Calculated properties

| formula | symmetry | theory | result |
|---|---|---|---|
| Ga1 Pt3 Zn3 | #166 | r²SCAN | electrons per atom (filled shells, Ga 4p) 2.6; band centre from the Fermi level (filled shells, Ga 4p) -4.49 eV |
| Cu1 Ga3 Zr2 | #69 | r²SCAN | electrons per atom (filled shells, Ga 4p) 2.4; band centre from the Fermi level (filled shells, Ga 4p) -3.33 eV |
| Mg2 Pd9 V1 | #123 | r²SCAN | electrons per atom (filled shells, V 3d) 3.7; band centre from the Fermi level (filled shells, V 3d) -2.07 eV; electrons per atom (filled shells, Pd 4d) 9.4; band centre from the Fermi level (filled shells, Pd 4d) -2.72 eV |
| bismuth niobate (BiNbO4) | #36 | r²SCAN | electrons per atom (filled shells, Bi 6s) 1.8; band centre from the valence band top (filled shells, Bi 6s) -7.97 eV; electrons per atom (filled shells, Bi 6p) 1.2; band centre from the valence band top (filled shells, Bi 6p) -3.46 eV; electrons per atom (filled shells, Nb 4d) 2.5; band centre from the valence band top (filled shells, Nb 4d) -3.90 eV |
| Fr1 Rb1 S3 V1 | #12 | r2SCAN+rVV10 | electrons per atom (filled shells, Rb 4p) 6.0; band centre from the valence band top (filled shells, Rb 4p) -11.17 eV; electrons per atom (filled shells, V 3d) 3.8; band centre from the valence band top (filled shells, V 3d) -2.67 eV; electrons per atom (filled shells, S 3p) 4.8; band centre from the valence band top (filled shells, S 3p) -2.79 eV |
| Hf1 Sb3 Zr2 | #63 | r²SCAN | electrons per atom (filled shells, Sb 5p) 3.5; band centre from the Fermi level (filled shells, Sb 5p) -3.00 eV |
| Ag2 As1 Sb1 Te4 | #10 | r2SCAN+rVV10 | electrons per atom (filled shells, Ag 4d) 9.9; band centre from the Fermi level (filled shells, Ag 4d) -4.53 eV; electrons per atom (filled shells, Sb 5s) 1.9; band centre from the Fermi level (filled shells, Sb 5s) -9.11 eV; electrons per atom (filled shells, Sb 5p) 2.8; band centre from the Fermi level (filled shells, Sb 5p) -4.23 eV |
| ammonium hexachloropalladate ((NH4)2PdCl6) | #14 | r2SCAN+rVV10 | electrons per atom (filled shells, N 2p) 4.2; band centre from the valence band top (filled shells, N 2p) -7.28 eV; electrons per atom (filled shells, H 1s) 0.5; band centre from the valence band top (filled shells, H 1s) -7.28 eV; electrons per atom (filled shells, Pd 4d) 8.2; band centre from the valence band top (filled shells, Pd 4d) -3.46 eV |
| PdAuSn4 | P21/c | r²SCAN | electrons per atom (filled shells, Pd 4d) 9.3; band centre from the Fermi level (filled shells, Pd 4d) -3.49 eV; electrons per atom (filled shells, Au 5d) 9.6; band centre from the Fermi level (filled shells, Au 5d) -5.15 eV; electrons per atom (filled shells, Sn 5s) 1.6; band centre from the Fermi level (filled shells, Sn 5s) -7.02 eV |
| C4H8Br2N4Zn | P21/c | r2SCAN+rVV10 | electrons per atom (filled shells, Zn 3d) 10; band centre from the valence band top (filled shells, Zn 3d) -5.01 eV; electrons per atom (filled shells, C 2p) 2.7; band centre from the valence band top (filled shells, C 2p) -4.82 eV; electrons per atom (filled shells, N 2p) 3.5; band centre from the valence band top (filled shells, N 2p) -5.01 eV |
| CsCrUO6(OH)·H2O | #14 | r²SCAN | electrons per atom (filled shells, U 5f) 2.6; band centre from the valence band top (filled shells, U 5f) -1.58 eV; electrons per atom (filled shells, O 2p) 4.7; band centre from the valence band top (filled shells, O 2p) -2.15 eV; electrons per atom (filled shells, H 1s) 0.3; band centre from the valence band top (filled shells, H 1s) -5.69 eV |
| Ac1 I4 Tl1 | #12 | r2SCAN+rVV10 | electrons per atom (filled shells, I 5p) 5.2; band centre from the valence band top (filled shells, I 5p) -1.57 eV |